Relaxed structures from a DFT study of Ru(cyclo[CCHCHCHCH])(C2H5)(CO)2 adsorbed on Ru(10-11)

They can include metastable forms and reference structures, such as a clean host or a free molecule. Learned potentials proposed many of the starting structures, and made any amorphous part.

A slab (C9H9O2Ru97), relaxed in rev-vdW-DF2 with the first 48 atoms held:
117
Lattice="12.7002 0 0 -2.2867 12.4927 0 0 0 25" pbc="T T F"
Ru -0.196 1.928 6
Ru 6.154 1.928 6
Ru 1.54 4.01 6
Ru 7.89 4.01 6
Ru 3.275 6.092 6
Ru 9.625 6.092 6
Ru -1.339 8.174 6
Ru 5.011 8.174 6
Ru 0.396 10.256 6
Ru 6.746 10.256 6
Ru 2.132 12.338 6
Ru 8.482 12.338 6
Ru 2.401 1.528 6.343
Ru 8.751 1.528 6.343
Ru 4.136 3.61 6.343
Ru 10.486 3.61 6.343
Ru -0.478 5.692 6.343
Ru 5.872 5.692 6.343
Ru 1.257 7.774 6.343
Ru 7.607 7.774 6.343
Ru 2.993 9.856 6.343
Ru 9.343 9.856 6.343
Ru -1.622 11.938 6.343
Ru 4.728 11.938 6.343
Ru 4.419 1.61 8.058
Ru 10.769 1.61 8.058
Ru -0.196 3.692 8.058
Ru 6.154 3.692 8.058
Ru 1.54 5.774 8.058
Ru 7.89 5.774 8.058
Ru 3.275 7.856 8.058
Ru 9.625 7.856 8.058
Ru -1.339 9.939 8.058
Ru 5.011 9.939 8.058
Ru 0.396 12.021 8.058
Ru 6.746 12.021 8.058
Ru 0.665 1.21 8.401
Ru 7.015 1.21 8.401
Ru 2.401 3.292 8.401
Ru 8.751 3.292 8.401
Ru 4.136 5.374 8.401
Ru 10.486 5.374 8.401
Ru -0.478 7.456 8.401
Ru 5.872 7.456 8.401
Ru 1.257 9.539 8.401
Ru 7.607 9.539 8.401
Ru 2.993 11.621 8.401
Ru 9.343 11.621 8.401
Ru 2.675 1.286 10.149
Ru 1.519 7.55 10.141
Ru 3.263 9.631 10.145
Ru -1.349 11.71 10.148
Ru 5.005 11.711 10.145
Ru 9.036 1.298 10.156
Ru 4.414 3.361 10.155
Ru 10.761 3.385 10.154
Ru -0.204 5.468 10.151
Ru 6.132 5.457 10.162
Ru 7.899 7.55 10.163
Ru 9.619 9.621 10.154
Ru 7 2.97 10.434
Ru 5.257 0.891 10.471
Ru 11.626 0.9 10.484
Ru 0.687 2.989 10.506
Ru 2.415 5.034 10.484
Ru 8.725 5.064 10.493
Ru 10.49 7.146 10.454
Ru 4.115 7.158 10.457
Ru -0.478 9.226 10.487
Ru 5.859 9.231 10.481
Ru 1.258 11.319 10.493
Ru 7.607 11.314 10.477
Ru 0.939 0.936 12.139
Ru 7.32 0.958 12.132
Ru 9.064 3.027 12.133
Ru 10.778 5.136 12.143
Ru -0.21 7.215 12.141
Ru 6.13 7.222 12.148
Ru 1.558 9.319 12.15
Ru 7.917 9.319 12.147
Ru 3.313 11.365 12.135
Ru 9.653 11.365 12.14
Ru 2.686 3.028 12.238
Ru 4.39 5.139 12.165
Ru 3.538 0.531 12.427
Ru 9.895 0.58 12.433
Ru 11.626 2.667 12.424
Ru 7.06 4.712 12.45
Ru 0.626 4.76 12.421
Ru 10.469 8.902 12.43
Ru -0.488 10.979 12.424
Ru 5.876 11.006 12.412
Ru 5.355 2.644 12.506
Ru 2.389 6.836 12.493
Ru 8.741 6.849 12.512
Ru 4.17 8.955 12.483
C 7.136 6.387 13.733
C 4.168 4.679 14.232
C 2.874 3.953 14.27
Ru 4.454 6.783 14.273
C 3.108 2.541 14.431
C 2.466 7.263 14.435
C 5.189 3.637 14.504
C 4.562 2.345 14.581
H 1.946 4.446 14.586
H 2.375 1.855 14.859
H 6.166 3.861 14.937
O 6.628 6.376 14.871
H 4.995 1.475 15.076
H 5.885 8.891 15.29
H 4.123 9.372 15.295
O 1.805 7.581 15.373
C 4.848 8.555 15.391
H 4.32 6.509 16.153
C 4.585 7.603 16.512
H 5.467 7.4 17.131
H 3.685 7.836 17.092
